Computed values

formula & symmetry & case & functional & remark & result \\
\hline
single Co adatom on a 1-ML pseudomorphic Cu overlayer on Mo(110) & - & - & r2SCAN+rVV10 & this method missed its lab check on metal adatoms; the added element's arrangement is assumed; one such structure, met by chance & free-atom-referenced adsorption energy once the atom has entered or restructured the surface -4.062 eV \\
surface reaction SiHI$_{2}$_ads → SiI$_{2}$_ads + H_ads on CoSi$_{2}$(110), Co/Si termination & - & - & harmonic transition-state theory on RPBE//rev-vdW-DF2 & - & log10 of the forward rate constant in s⁻¹ at 200 °C 12.7; log10 of the forward rate constant in s⁻¹ at 300 °C 12.8; log10 of the forward rate constant in s⁻¹ at 400 °C 12.9 \\
bare TiN(100) & - & surface Ti atom (bonded to 5 N, and to O of the adsorbate; 0.1 Å below the adsorbate-free surface's top heavy atom) beside intact adsorbed SiMe3(OMe), coverage 0.86 per nm² & RPBE ΔSCF on r2SCAN+rVV10 geometries & its lab check passed, but had no case like this & Ti 2p3/2 relative binding energy (substrate line set to zero) 0.15 eV \\
β-Si$_{3}$N$_{4}$(0001) surface with 6.0 NH$_{2}$/nm² and 6.0 NH/nm² & - & reaction N-H* + SiH2I2 → N-SiH2I* + HI (first ligand exchange), 1.50 nm² supercell & transition-state theory on ωB97M-V//r2SCAN+rVV10 with a CCSD(T) cluster correction & r2SCAN+rVV10 missed its lab check on barriers; the products lie above the transition state & decadic logarithm of the rate per available site in 1/s, from the gas phase over the barrier, at 1 Torr and 100 °C 3.5; decadic logarithm of the rate per available site in 1/s, from the gas phase over the barrier, at 1 Torr and 200 °C 2.6; decadic logarithm of the rate per available site in 1/s, from the gas phase over the barrier, at 1 Torr and 300 °C 2.0; decadic logarithm of the rate per available site in 1/s, from the gas phase over the barrier, at 1 Torr and 400 °C 1.6; log10(k/s⁻¹) from the adsorbed state at 100 °C 9.1; log10(k/s⁻¹) from the adsorbed state at 200 °C 9.8 \\
bare NiAl (110) substrate & - & surface Al atom (bonded to 6 Ni and 4 Al, and to Co of the adsorbate; level with the adsorbate-free surface's top heavy atom) beside intact adsorbed Co(CO)3(NO), adsorbed at an areal density of 1.08/nm² & RPBE ΔSCF on r2SCAN+rVV10 geometries & its lab check passed, but had no case like this; its calibration, in a metal, may not carry over & BE(Al 2p3/2) relative to the Fermi edge with single-line experimental calibration 72.46 eV \\
diamond-cubic germanium & No. 227 & Mo$_\text{Ge}$, total magnetic moment 2 μB for q = 0 and 1 μB for q = -1 & DD-r2SCAN & the spin is unsure; one charge would lose its carrier to a band; such values missed their lab check & vertical photoionization energy for electron emission from charge state -1 0.06 eV; vertical photoluminescence energy for hole capture at charge -1 0.64 eV \\
(Y_Hf, V_O) defect pair at the 180° domain wall parallel to (100) in the polar orthorhombic Pca2₁ phase of Hf$_{0.5}$Zr$_{0.5}$O$_{2}$ & - & with the tetragonal pattern reversed and the polar layers in register, cations ordered in planes that alternate along c, charge +1, defect at (0, 0, 0) and (0.25, -0.25, 0.25) of the non-polar parent's cell, 3-fold O site, one defect per 51 Å² of wall, wall moving with oxygen crossing the cation plane & HSE06 on r2SCAN+rVV10 geometries & not checked against measurements & barrier to domain-wall motion in the defect-free reference, same wall area 0.106 eV \\
Mg-doped polar orthorhombic HfO$_{2}$ (Pca2₁) with Mg on 6.25% of cation sites and charge-compensating vacancies on 3.12% of O sites & - & mechanically free, single Hf$_{30}$Mg$_{2}$O$_{62}$ SQS, monodomain, long axis as 1, polarization as 3, sign of P taken from the fluorite reference & DFT (LDA) & not checked against measurements & piezoelectric charge coefficient (d33) -1.6 pm/V; piezoelectric charge coefficient (d31) -0.1 pm/V; piezoelectric charge coefficient (d32) -2.0 pm/V; piezoelectric charge coefficient (d15) 0.6 pm/V; piezoelectric charge coefficient (d24) 9.1 pm/V; d33,f (clamped film, along c) -2.29 pm/V \\
m-hafnia & - & Si$_\text{Hf}$, neutral, Si relaxed off the site, 1e20 defects/cm³, axes a < b < c & PBEsol (partly with r2SCAN force constants) + T-matrix and Boltzmann transport & the same calculation in r2SCAN missed its lab check; the host's anharmonic force constants fit less well than usual; rough, as an atom is too loosely held to be harmonic & κ$_{ph}$ (∥ a, 300 K) 7.16 W/mK; lattice thermal conductivity along the b axis at 300 K 8.70 W/mK; lattice thermal conductivity κ$_{L}$ along c* at 300 K 6.43 W/mK \\
MgO & Fm-3m & Co on Mg's site, in its lowest form at each charge & hybrid DFT (HSE06) & the supercell may bias an open shell's anisotropy; not checked against measurements & strain derivative of the defect formation energy, dE_f/dε, for biaxial tension in the (001) plane, q = -1, E$_{F}$ at the VBM -50 meV/%; strain sensitivity of the charged-state formation energy at the VBM, q = -1, uniaxial tensile stress along [110], signed per unit tensile strain -24 meV/% \\
P63mc 4H-SiC with 1.56% substitution of Si by Al (7.6×10²⁰ cm⁻³) & - & charge-neutral periodic doping, hexagonal site bonded to 4 carbon atoms, cell fixed to the undoped r2SCAN lattice, dopant site symmetry 3m, no spin-orbit interaction & TASK on r2SCAN geometries & not checked against measurements; another form is close in energy, and other methods may prefer it & E$_{V}$ − E$_{F}$ 0.124 eV; ε$_{c}$ − ε$_{F}$ 3.056 eV \\
the gas-phase ion-pair formation e⁻ + PH2(SH) → PH2⁺ + SH⁻ + e⁻ & - & - & PBE0-D3(BJ)//ωB97X-D3(BJ) & not checked against measurements & 0 K thermochemical limit for the reaction 10.60 eV \\
alpha-quartz SiO2 & P3221 & B on Si's site, net spin 2 μB at charge +1 and 1 μB at charge 0, in a metastable form at charge +1 & hybrid DFT (HSE06) & the same atoms are lower as another defect & ΔQ (+1/0) 4.20 amu^½ Å; maximum atomic displacement between charge states +1 and 0 0.59 Å \\
bare a-InGaZnO$_{4}$ & - & surface Zn atom (bonded to 3 O, and to N of the adsorbate; 1.5 Å below the adsorbate-free surface's top heavy atom) beside intact adsorbed SiMe3(NMe2), adsorbed at an areal density of 0.86/nm² & HSE06 ΔSCF on r2SCAN+rVV10 geometries & its lab check passed, but had no case like this; one small patch, and a learned potential made the glass; its calibration, in a metal, may not carry over & BE(Zn 2p3/2) relative to E$_{vac}$ of the surface prior to adsorption (single-line experimental calibration) 1027.48 eV \\
the aqueous cleavage of the Si-N bond of Si(NH2)2F-NHSiH3 (a cluster model of silicon nitride) by HF with H3PO4 & - & 3 further explicit waters, etchant at 1 mol/L, its parts already together, associative path & ωB97M-V/SMD//B3LYP-D4 & this method missed its lab check & relative electronic energy of intermediate 3 (adduct, separated reactants as zero) -171.9 kJ mol⁻¹; electronic energy of the fourth transition state relative to the separated reactants (2 H transfers) -151.7 kJ/mol; electronic energy ΔE of the fourth reaction intermediate (adduct) referenced to infinitely separated reactants -222.6 kJ mol⁻¹; E$_{el}$(TS5, Si–N cleavage) − E$_{el}$(separated reactants) -170.3 kJ mol⁻¹; electronic energy change from the isolated reactants to the product complex -189.8 kJ mol⁻¹ \\
m-zirconium dioxide & - & F$_\text{O}$, three-coordinate oxygen site, defect charge +1 & hybrid DFT (HSE06) & - & shortest F–Zr interatomic distance 2.15 Å; k$_{stretch}$(F–Zr) for the nearest Zr 3.9 eV/Å²; separation of fluorine from its 2nd nearest neighbouring zirconium atom 2.20 Å; bond-stretching force constant between fluorine and its 2nd closest zirconium atom 2.3 eV/Å²; d(F–Zr) for the 3rd nearest Zr atom 2.31 Å; k$_{stretch}$(F–Zr) for the 3rd nearest Zr 1.0 eV/Å² \\
product complex for the gas-phase ligand-exchange reaction InF$_{3}$ + BH$_{3}$ → InHF$_{2}$ + BH$_{2}$F & - & multiplicity: singlet & ωB97X-D3(BJ) & - & distance between the B and F atoms that become bonded in the reaction 1.52 Å; Mayer bond order of the new B–F bond made by the reaction 0.68 \\
Ru & P63/mmc & free-standing 0.7 nm thick (10-10) film, 6 atomic layers, both faces Ru-terminated and cut 0.78 Å above the next layer, with 8.7 F atoms/nm² adsorbed in an ordered layer on the top face, 300 K, current along [1-210] & RPBE on rescaled r2SCAN geometries & not checked against measurements; functionals differ widely on its moments & G$_{ball}$/W (ΔE$_{F}$ = -0.2 eV) 12.1 G₀/nm; G$_{ball}$/W (ΔE$_{F}$ = -0.1 eV) 12.3 G₀/nm; G$_{ball}$/W (ΔE$_{F}$ = +0.1 eV) 12.5 G₀/nm; G$_{ball}$/W (ΔE$_{F}$ = +0.2 eV) 11.3 G₀/nm \\
SiC (silicon carbide) & No. 216 & lead replacing silicon at the intrinsic stacking fault on the (111) plane, charge state 0, relative to its bulk site & HSE06 on r2SCAN geometries (VASP) & not checked against measurements & relative energy of the site with local hexagonal stacking 0.3 Å from the fault midplane on the cation-face side -0.012 eV; relative energy of the site in a hexagonally stacked layer 2.2 Å from the fault centre towards the anion-terminated face -0.042 eV \\
TaO$_{2}$ (tantalum dioxide) & No. 88 & - & optB88-vdW//rev-vdW-DF2 & not checked against measurements & formation energy per atom -2.86 eV per atom \\
aqueous cleavage of the Si-O bond of SiF2-O in the ring SiF2O(SiH2O)3 (a cluster model of SiO2) by HF & - & associative pathway, 3 additional explicit waters, etchant concentration 1 mol/L & ωB97M-V/SMD//B3LYP-D4 & this method missed its lab check & electronic energy of the pre-reaction complex with respect to the separated reactants -36.9 kJ mol⁻¹; ΔE$_{el}$(separated reactants → TS1, Si–F formation + H transfer) -37.0 kJ mol⁻¹; first-intermediate (adduct) electronic energy relative to the free reactants -59.7 kJ mol⁻¹; electronic energy of TS2 (Si–O bond formation) relative to separated reactants -24.2 kJ mol⁻¹; electronic energy of the adduct intermediate IM2 with respect to the separated reactants -45.9 kJ mol⁻¹; electronic energy of TS3 (H transfer) relative to the separated reactants -42.9 kJ mol⁻¹ \\
diamond cubic silicon & No. 227 & (Se$_\text{Si}$–V$_\text{Si}$) defect complex, charge +1, spin 1/2, about Cs symmetry, nucleus: Si with 4 Si at 2.35 to 2.36 Å, 5.89 Å from the atom with the most spin & PBEsol on HSE06 geometries & the isotropic part lacks core polarization & Fermi-contact hyperfine coupling a for silicon-29 -12.7 MHz; anisotropic ²⁹Si hyperfine constant b (A∥ = a + 2b) -1.58 MHz \\
zincblende GeSi & - & Gd$_\text{Si}$ & DFT (r2SCAN) & - & number of unpaired non-4f electrons (q = +1) 0.0; number of unpaired non-4f electrons (q = 0) 1; number of unpaired non-4f electrons (q = -1) 0.0 \\
Pt(111) slab with a single Cl-for-Pt substitution at 4.6 Å depth & - & - & rev-vdW-DF2 & this method missed its lab check on pure metals & energy to replace one platinum atom with chlorine, referred to gaseous HCl less half a molecule of H$_{2}$ and to solid platinum 3.27 eV \\
H-terminated diamond(111) (one H per surface C atom) & - & band of the antisymmetric C-H stretch of CH3 bonded to Si (6 modes per cell) at the reacting site after the step C-H* + SiMe3(NMe2) → C-SiMe3* + HNMe2, 0.9 nm² surface cell & r2SCAN+rVV10 & not checked against measurements; the product may have lower forms & out-of-plane IR intensity per cell 31 km/mol \\
aqueous conversion of SiF(OH)$_{3}$ and H$_{2}$O into the SiF(OH)$_{4}$⁻ anion and H⁺ & - & - & ωB97M-V/SMD//B3LYP-D4 with no outer waters and a literature proton hydration energy & this method missed its lab check; the method's mean absolute error on like measurements is 4.1 log units & pKa (25 °C) 9.1; standard free energy of reaction (ΔG°_r, 25 °C) 51.9 kJ mol⁻¹ \\
gas-phase reaction As(NEt2)3 + H2O → As(NEt2)2(OH) + HNEt2 & - & - & transition-state theory on ωB97M-V//PBE0-D3(BJ) & not checked against measurements; the barrier from the reactants' complex may be much higher & log10(k′/s⁻¹), with k′ the pseudo-first-order rate constant at 100 Pa co-reactant and 200 °C -6.3; log10(k′/s⁻¹), with k′ the pseudo-first-order rate constant at 100 Pa co-reactant and 300 °C -4.9; log10(k′/s⁻¹), with k′ the pseudo-first-order rate constant at 100 Pa co-reactant and 400 °C -3.9 \\
F in place of one Ti atom in the top plane of the Si/Ti-terminated C54-TiSi2(131) surface & - & axis convention a < b < c, F relaxes away from the substitutional site & r2SCAN+rVV10 on rescaled rev-vdW-DF2 geometries & the same calculation in rev-vdW-DF2 missed its lab check on pure metals; metastable, as the impurity lies lower away from the site; reference state: a host atom moved far off its site & energy of segregation from the corresponding site 4.6 Å deep to this site (negative if favorable) -3.63 eV \\
Te + Hg system (two neutral atoms in free space) & - & lowest state identified, atoms colliding head-on, vs. initial relative kinetic energy & scalar-relativistic LDA & not checked against measurements & turning-point distance for a collision energy of 1 eV 2.088 Å; turning-point distance for a collision energy of 3 eV 1.972 Å; turning-point distance for a collision energy of 10 eV 1.775 Å; turning-point distance for a collision energy of 30 eV 1.548 Å; turning-point distance for a collision energy of 100 eV 1.277 Å; turning-point distance for a collision energy of 300 eV 1.033 Å \\
the aqueous equilibrium [PbF(H2O)3]⁺ ⇌ [PbF(OH)(H2O)2] + H⁺ & - & - & LC-ωPBE-D3(BJ)/SMD//B3LYP-D4 with no outer waters and a literature proton hydration energy & the same calculation in ωB97M-V/SMD missed its lab check; the method's mean absolute error on like measurements is 4.1 log units & pKa (25 °C) 10.3 \\
niobium-doped 2H-MoSe$_{2}$ (P63/mmc) at a doping level of 6.7×10²⁰ atoms/cm³ (4.17% Mo-site substitution) & - & bulk layered host at its undoped r2SCAN+rVV10 lattice constants, regularly spaced neutral dopants, without spin-orbit effects & r2SCAN on r2SCAN+rVV10 geometries & not checked against measurements & Fermi velocity relative to that of the undoped band, corrected for supercell zone folding 0.95; spectral weight of the unfolded band at the Fermi surface 81 %; contribution of niobium orbitals to the band on the Fermi surface (FS) 5.9 %; fraction of the band on the replaced host atom prior to doping, at the Fermi surface 3.2 % \\
CuAl2 & I4/mcm & V on Al's site & DFT-PBEsol & it's magnetic in only some functionals & local magnetic moment of the V defect atom, positive when parallel to the cell's total moment 1.34 μB \\